Simulation summary

formula, symmetry, system, functional, remark, result
As1 Ge1 P1, No. 4, electrons, r2SCAN with spin–orbit coupling, "The undoped crystal's own electrons and holes change the coefficient by 10 μV/K or more up to 10¹⁸ per cm³ at 900 K, and the second set's often at heavier doping and lower temperature too. Those values hang on the gap, and on giving electrons and holes the same relaxation time. r2SCAN usually makes a gap too narrow. HSE06 gives these bands a gap of 1.42 eV", maximum power factor per unit relaxation time (PF/τ) at 300 K 8.9 ×10¹⁰ W/(m K² s); maximum power factor per unit relaxation time (PF/τ) at 600 K 30 ×10¹⁰ W/(m K² s); maximum power factor per unit relaxation time (PF/τ) at 900 K 60 ×10¹⁰ W/(m K² s)
F7 P1 Sn1, No. 1, -, r2SCAN+rVV10, -, heat of formation -2.7 eV/atom
Ge3 S1 Sc5, No. 193, -, r2SCAN, -, free-carrier plasma frequency 1.7 eV; square root of the mean-square Fermi velocity 0.19 ×10⁶ m/s; spin-summed density of states at the Fermi energy 0.60 per eV per atom; electron-phonon coupling parameter λep 0.25; transport electron-phonon coupling constant 0.29; phonon energy at 50% of the integrated transport EPC strength λtr 21 meV
Ga2 O5 Ti1, No. 15, electrons, r2SCAN with spin–orbit coupling, -, Seebeck coefficient at 600 K and a carrier concentration of 1e+18 cm⁻³ -695 μV K⁻¹; Seebeck coefficient at 600 K and a carrier concentration of 1e+19 cm⁻³ -497 μV K⁻¹; Seebeck coefficient at 600 K and a carrier concentration of 1e+20 cm⁻³ -299 μV K⁻¹; Seebeck coefficient at 600 K and a carrier concentration of 1e+21 cm⁻³ -107 μV K⁻¹